Simulation summary

Formula  Case  Method  Remark  Result
breaking of the Sn-O bond in a cluster model of SnO2, Sn(OH)3-OSn(OH)3, on reaction with F⁻ in the aqueous phase  no further explicit waters, etchant at 1 mol/L, a path on which the metal first binds the new group  ωB97M-V/C-PCM//B3LYP-D4  this method missed its lab check; includes the metal's uptake of water; the metal may hold too few waters; with so few waters the separated reactants lie too high, so the etchant seems too reactive; forms with a further bridge, which can be much lower, were left out  Gibbs free energy of the reactant complex relative to the separated reactants at 25 °C -54.8 kJ/mol; Gibbs free energy change from the separated reactants to the bond-intact intermediate bearing a new non-water ligand on the metal center at 25 °C -130.3 kJ/mol; Gibbs free energy of TS2 (Sn–O bond cleavage) relative to the separated reactants at 25 °C -11.2 kJ/mol; free energy of the product complex with respect to the isolated reactants at 25 °C -11.7 kJ/mol
aqueous cleavage of the Si-Cl bond of Si(SiH3)3-Cl (a cluster model of silicon after a halogen's etch) by water (helped by NH4⁺)  with 3 extra water molecules treated explicitly, 1 mol L⁻¹ etchant, direct pathway involving no adduct  ωB97M-V/SMD//B3LYP-D4  this method missed its lab check  Gibbs free energy of the reactant complex relative to the separated reactants at 25 °C 27.3 kJ/mol; ΔG‡ relative to separated reactants (Si-O forming, Si-Cl breaking, H transfer, 25 °C) 46.1 kJ/mol; free energy of the product complex with respect to the isolated reactants at 25 °C 19.6 kJ/mol
the aqueous cleavage of the Ti-O bond of Ti(OH)2F-OTi(OH)3 (a cluster model of TiO2) by H3PO4  3 further explicit waters, etchant at 1 mol/L, a path on which the metal first binds the new group  r2SCAN-D4/SMD//B3LYP-D4  this method missed its lab check; includes the metal's uptake of water; the metal may hold too few waters; forms with a further bridge, which can be much lower, were left out  Gibbs free energy of the reactant complex relative to the separated reactants at 25 °C -7.6 kJ/mol; ΔG_TS1 relative to the sum of the isolated reactants (Ti–O bond making, T = 25 °C) -4.5 kJ/mol; free energy of intermediate 1 (bond not yet cleaved, new ligand other than water bound to the metal) at 25 °C with respect to the separated reactants -36.7 kJ/mol; G(TS2) − G(separated reactants) for H transfer at 25 °C -6.7 kJ/mol; Gibbs free energy change at 25 °C from the separated reactants to the second intermediate, with the bond intact and a new non-water ligand on the metal center -17.1 kJ/mol; free energy of the product complex with respect to the isolated reactants at 25 °C 0.2 kJ/mol
the aqueous oxidation of the Ge-Si bond of GeH(GeH3)2-SiH3 (a cluster model of SiGe) by HO2⁻  3 further explicit waters, etchant at 1 mol/L, multistep oxidation  PBE0-D3(BJ)/SMD//B3LYP-D4  this method missed its lab check  Gibbs free energy of the reactant complex relative to the separated reactants at 25 °C 16.5 kJ/mol; ΔG_TS1 relative to the sum of the isolated reactants (Si–O bond making, T = 25 °C) 35.2 kJ/mol; G_rel of the first intermediate (uncleaved bond) at 25 °C, referenced to the free reactants 22.7 kJ/mol; ΔG(separated reactants → intermediate 2) at 25 °C (bond cleavage with no replacement) 17.9 kJ/mol; Gibbs energy of the third transition state relative to the separated reactants (Ge-O forms and O-O breaks, 25 °C) 50.6 kJ/mol; free energy of the product complex with respect to the isolated reactants at 25 °C -395.5 kJ/mol
attack of two HF molecules in water that cleaves the Si–O bond of Si(OSiH3)2F-OSiH3 (a molecular model of SiO2)  explicit solvation by 3 extra waters, 1 molar etchant in preassociated form, associative channel  PBE0-D3(BJ)/SMD//B3LYP-D4  this method missed its lab check  Gibbs free energy of the reactant complex relative to the separated reactants at 25 °C 35.2 kJ/mol; G(TS1) − G(separated reactants) for Si–F bond formation with H transfer at 25 °C 65.8 kJ/mol; relative Gibbs energy of intermediate 1 (adduct, 25 °C, separated reactants = 0) 42.6 kJ/mol; free energy of the second transition state (2 hydrogen transfers) with respect to the isolated reactants at 25 °C 50.7 kJ/mol; ΔG of the second intermediate vs. separated reactants (adduct, 25 °C) 52.3 kJ/mol; ΔG(TS3, Si–O cleavage) vs. separated reactants at 25 °C 63.8 kJ/mol
Ge-Si bond breaking by HF2⁻(aq) in SiGe modeled as a Ge(SiH3)(OH)2-SiH3 cluster  no further explicit waters, etchant at 1 mol/L, associative path  PBE0-D3(BJ)/SMD//B3LYP-D4  this method missed its lab check; with so few waters the separated reactants lie too high, so the etchant seems too reactive  Gibbs free energy of the reactant complex relative to the separated reactants at 25 °C 2.6 kJ/mol; ΔG_TS1 relative to the sum of the isolated reactants (Ge–F bond making, T = 25 °C) 52.2 kJ/mol; relative Gibbs energy of intermediate 1 (adduct, 25 °C, separated reactants = 0) 27.4 kJ/mol; Gibbs free energy of TS2 (Ge–Si bond cleavage) relative to the separated reactants at 25 °C 120.0 kJ/mol; relative free energy of the bond-cleaved second intermediate bearing a new group on its center (25 °C, sum of isolated reactants set to zero) 111.4 kJ/mol; free energy of the third transition state (2 hydrogen transfers) relative to the isolated reactants at 25 °C 108.4 kJ/mol
HCl-mediated Ge–O bond cleavage of Ge(OH)3-OH in water  explicit solvation by 3 extra waters, 1 molar etchant in preassociated form, associative channel  ωB97M-V/C-PCM//B3LYP-D4  this method missed its lab check  Gibbs free energy of the reactant complex relative to the separated reactants at 25 °C 15.0 kJ/mol; ΔG_TS1 relative to the sum of the isolated reactants (Ge–Cl bond making, T = 25 °C) 20.2 kJ/mol; relative Gibbs energy of intermediate 1 (adduct, 25 °C, separated reactants = 0) 11.4 kJ/mol; ΔG of the second intermediate vs. separated reactants (adduct, 25 °C) -5.1 kJ/mol; ΔG(TS3, Ge–O cleavage) vs. separated reactants at 25 °C 8.0 kJ/mol; free energy of the product complex with respect to the isolated reactants at 25 °C -0.7 kJ/mol
the aqueous cleavage of the Si-O bond of Si(OH)2(O⁻)-OSiH3 (a cluster model of SiO2 in an alkali) by F⁻  3 further explicit waters, etchant at 1 mol/L, associative path  ωB97M-V/SMD//B3LYP-D4  this method missed its lab check; continuum solvation is poor at so high a charge  Gibbs free energy of the reactant complex relative to the separated reactants at 25 °C 14.2 kJ/mol; ΔG_TS1 relative to the sum of the isolated reactants (Si–F bond making, T = 25 °C) 57.1 kJ/mol; ΔG(separated reactants → intermediate adduct) at 25 °C 48.4 kJ/mol; Gibbs free energy of TS2 (Si–O bond cleavage) relative to the separated reactants at 25 °C 57.5 kJ/mol; free energy of the product complex with respect to the isolated reactants at 25 °C 25.8 kJ/mol